First-principles data

- L10 AuCu, Sn-for-Au substitution (Sn_Au), 1 in every 16 substituted: r2SCAN (remark: doubtful: two programs disagree under PBEsol) substitution energy 0.38 eV
- Mg2Cd4S3Se3 (P2/m), As substituting for Se (next to 2 Cd and 4 Mg), 1 in 6: PBEsol+D3(BJ) (remark: doubtful: it includes the strain energy of another functional's geometry) substitution energy 2.23 eV